Computed values

Compound; Functional; Smallest bond length between C of the adsorbate and Pt of the surface [Å]; r_max(C–C), adsorbate-internal bonds [Å]; Longest C-H bond length in the adsorbate [Å]
CH2CHCHC adsorbed on Pt(111); rev-vdW-DF2; 1.96; 1.47; 1.10